Fr2BiInI6 (#225) by r2SCAN+rVV10 -> energy above hull 31 meV/atom, density 5.30 g/cm³, formation energy with spin-orbit coupling -1.000 eV/atom
SrBi2HfO6 (R3) by r²SCAN -> quadrupole coupling size (Hf) 979 MHz, highest NQR line (Hf) 210 MHz